Simulation summary

Calculations on CaHOF (R3m) ((0001) biaxial strain, ε = +0.8%) with r²SCAN yield a total (electronic + ionic) dielectric constant of 5.2.

Calculations on PbSe2 (I4/mcm) with optPBE-vdW yield a lowest q = 0 optical phonon frequency ν_opt (minus sign if imaginary) of -27.92 cm⁻¹.

Calculations on SnAgSb (F-43m) with HSE yield an E_form of 0.08 eV/atom.

Calculations on TiTa2B6 (P6/mmm) with SevenNet-0 (machine-learned potential) yield an E_form of -0.86 eV/atom.